r2SCAN+rVV10 gives triclinic Na$_2$Cu$_2$NpTe$_4$ in No. 2 an electrons per atom (filled shells, Cu 3d) of 9.8, a band centre from the valence band top (filled shells, Cu 3d) of -2.18 eV, an electrons per atom (filled shells, Np 6d) of 2.5, an electrons per atom (filled shells, Np 5f) of 4.1, a band centre from the valence band top (filled shells, Np 5f) of -1.06 eV and an electrons per atom (filled shells, Te 5s) of 1.7. r2SCAN+rVV10 gives monoclinic Na$_2$PrHoSe$_4$ in No. 10 (remark: 4f levels left out) an energy above hull of 9 meV/atom and a density of 5.32 g/cm³. r²SCAN predicts that rhombohedral CsRu(PO$_4$)$_2$ in No. 148 has an electron density of states mass of 6.2 m_e, an effective density of conduction states at 300 K of 3.9e+20 per cm³, a distance to the next conduction band of its spin of 0.16 eV, a hole mass of 4.5 m_e, a hole density of states mass of 4.1 m_e and an effective density of valence states at 300 K of 2.1e+20 per cm³. r²SCAN predicts that monoclinic ordered Sr$_{0.5}$Ca$_{0.5}$S$_3$ in No. 5 has a nearest neighbours (S–S) of 2.07 Å, a nearest neighbours (Ca–S) of 2.82 Å and a nearest neighbours (Sr–S) of 3.03 Å. r²SCAN predicts that rhombohedral Ag$_2$GaAl$_2$ in No. 166 (remark: metallic, and in good metals electrons carry most of the heat) has a bulk over shear modulus of 2.26, a longitudinal sound speed of 4.66 km/s, a transverse sound speed of 2.46 km/s, a mean sound speed of 2.75 km/s, a Debye temperature of 321 K and a minimum lattice thermal conductivity of 0.82 W/(m K). r2SCAN+rVV10 gives monoclinic Sr$_6$Bi$_2$PS in No. 14 a volume of 35.9 Å³/atom. HSE06 predicts that monoclinic Ra$_2$Cu$_2$O$_3$ in No. 12 has a calculated least direct gap of 3.41 eV, a calculated band gap with spin-orbit coupling of 3.04 eV and a calculated least direct gap with spin-orbit coupling of 3.40 eV. r2SCAN+U predicts that monoclinic BaNiPuO$_6$ in No. 15 has an electrons per atom (filled shells, Ba 5p) of 5.9, a band centre from the valence band top (filled shells, Ba 5p) of -10.43 eV, an electrons per atom (filled shells, Ni 3d) of 8.0, a band centre from the valence band top (filled shells, Ni 3d) of -3.36 eV, an electrons per atom (filled shells, Pu 6d) of 1.6 and a band centre from the valence band top (filled shells, Pu 6d) of -3.75 eV. r²SCAN predicts that monoclinic K$_2$ZrGe$_2$O$_7$ in No. 15 has an electrons per atom (filled shells, Ge 4p) of 1.0, a band centre from the valence band top (filled shells, Ge 4p) of -3.56 eV, an electrons per atom (filled shells, O 2p) of 5.1 and a band centre from the valence band top (filled shells, O 2p) of -1.76 eV. r²SCAN predicts that tetragonal Sc$_4$Ir$_5$Al in No. 123 has a width of hyperbolic range of 0.00 eV and a mean interband ε2 from 800 to 2500 nm of 56. r2SCAN+rVV10 shifted to the HSE06 gap predicts that orthorhombic Bi$_2$SnS$_4$ in No. 62 has a refractive index at 589 nm (along a) of 4.84, a refractive index at 589 nm (along b) of 5.20 and a refractive index at 589 nm (along c) of 4.86. r²SCAN gives V2WMo in P4/mmm a resistivity times mean free path along worst axis of 6.33 ×10⁻¹⁶ Ω m². r2SCAN+rVV10 shifted to the HSE06 gap predicts that Cs2S3 in Cmc21 has a refractive index at long wavelengths of 1.98, an electronic permittivity of 3.90, a refractive index at 589 nm of 2.07, a birefringence at long wavelengths of 0.263, a birefringence at 589 nm of 0.314 and an onset of direct absorption at 1 per μm of 2.63 eV. r²SCAN predicts that cubic Ti$_3$AuH$_3$ in No. 223 has a bulk modulus of 151 GPa. r²SCAN predicts that monoclinic AcNpO$_4$ in No. 15 has a formation energy of -3.55 eV/atom. r²SCAN predicts that orthorhombic W$_2$RhIr$_5$ in No. 38 has an interband ε2 (0.5 eV) of 54, an interband ε2 (0.75 eV) of 45, an interband ε2 (1 eV) of 37, an interband ε2 (1.25 eV) of 32, an interband ε2 (1.5 eV) of 29 and an interband ε2 (2 eV) of 32.